{"compound": "amorphous In-Ga-O with In:Ga = 3:1", "system": "In atom (bonded to 6 O; 3.60 Å from the defect) at interstitial H (charge -1; as a hydroxyl; nearest metals In at 2.5 Å, In at 2.7 Å, In at 2.7 Å, In at 2.7 Å and In at 2.8 Å)", "method": "DFT-r2SCAN", "remark": "not checked against measurements; a learned potential made the glass; it may ionize in a larger cell; metals trap two of the electrons, and in HSE06 such forms are almost never as stable as charge +1; without the cell's charged background, about 0.2 eV higher per unit of positive charge; with the core hole its sign may differ", "initial-state In 1s core-level binding energy shift relative to the In average in the defect-free film [eV]": -0.06, "change in the atom's initial-state In 1s binding energy on introducing the defect [eV]": -0.01}